Computed values

Formula & Symmetry & Functional & Hole effective mass (harmonic mean over directions) [mₑ] \\
\hline
Cu$_{2}$SiSe$_{3}$ & #36 & DFT-LDA & 0.648 \\
ordered CuCNSe$_{0.5}$S$_{0.5}$ & #6 & DFT (PBEsol) & 0.558 \\